Computed values

CuAu-ordered Ga0.5Al0.5As, elements: Al and As
functional: r²SCAN
minimum Al/As site-exchange energy: 3.79 eV